First-principles data

At the HSE03 level, SnCa$_{3}$Se$_{4}$ (110) (#123) (slab thickness = 5.9 Å) shows an ionization energy of 4.49 eV. According to SevenNet-l3i5 (machine-learned potential), AlHf$_{6}$As$_{2}$ (10-10) (#189) (slab thickness = 6.3 Å) has a specific surface energy of 1.15 J m-2.